Calculated properties

Within RPBE, substitutional Mn on Mo sites at the (103)[010] symmetric tilt grain boundary of C11b-MoSi₂ (Γ = 1/0.99 atoms/nm²) (remark: not checked against measurements) is found to have a solute binding energy at the most stable site relative to a substitutional site in bulk MoSi₂, negative if bound of -0.21 eV.